{"formula": "Gd2Ni21C6", "sg": "Fm-3m", "xc": "PBE+U", "a [Å]": 10.59}